Simulation summary

Q: What does LDA give for CaZn3O4 in Amm2 (+1% biaxial strain parallel to (010))?
A: The energy relative to the unstrained cell is 1.610 meV/atom and the mean in-plane stress, positive in tension is 1.951 GPa.

Task: estimate the SevenNet-0 (machine-learned potential) result for NbZr2GeO8 in Pmm2.
Answer: volume 12 Å³/atom

Q: What does LDA give for Pt3Cd3In2 in Pmm2?
A: The density of states within about 0.2 eV of the Fermi level is 0.336 states/eV per atom.

Task: estimate the PBEsol result for RbAgI2 in P-3m1 (remark: without LO-TO splitting).
Answer: highest zone-center phonon frequency 97 cm-1

Q: What does PBE+U give for LiSmCrO4 in C2?
A: The formation energy is -2.7 eV/atom.

Q: What does PET-OMAD-S (machine-learned potential) give for PbGeO3 in Cm (-1% uniaxial strain parallel to [100])?
A: The energy relative to the unstrained cell is 0.180 meV/atom and the uniaxial stress, positive in tension is -0.375 GPa.

Task: estimate the PBE result for Li2AgSb in Cmcm (+2.4% biaxial strain parallel to (001), zero out-of-plane strain) (remark: without LO-TO splitting).
Answer: highest zone-center phonon frequency 318 cm-1

Task: estimate the PET-OMat-S (machine-learned potential) result for Fe2Mn in P-3m1 (remark: not the ground state).
Answer: lowest optical phonon at the zone centre (negative if imaginary) 104.9 cm⁻¹

Q: What does rSCAN give for LaLuAl2O6 in R32 (-2.4% biaxial strain parallel to (0001)) (remark: doubtful)?
A: The hole mass (harmonic mean over directions) is 1.476 m_e.

Q: What does r²SCAN give for SrCaHfZrO6 in F-43m (12 GPa)?
A: The mean electron effective mass is 0.49 m_e.

Q: What does PBE give for a sheet of GeGaSbTe4 (biaxial in-plane strain ε = +1.2%) (remark: doubtful)?
A: The ionization energy is 5.1 eV.

Q: What does PBE give for Zr2AlN in P63/mmc?
A: The volume is 17 Å³/atom.

Q: What does SCAN give for SrPbSn2O6 in I-42m (-1.5% uniaxial strain along [110])?
A: The hole mass (harmonic mean over directions) is 1.396 m_e.

Q: What does PBEsol give for FeSi-type OsSi in P213?
A: The lowest optical phonon at the zone centre (negative if imaginary) is 119.2 cm⁻¹.

Task: estimate the PBE result for MnCoPtNi in Pmmm (+4.5% biaxial strain parallel to (001)).
Answer: net magnetic moment 1.6 μB/atom

Q: What does r2SCAN+rVV10 give for anatase TiO2 in I41/amd (-2% biaxial strain parallel to (110)) (remark: doubtful)?
A: The hole mass (harmonic mean over directions) is 1.408 m_e.
When unstrained TiO2 (anatase, I41/amd) is measured, the hole mass is 0.8 m_e.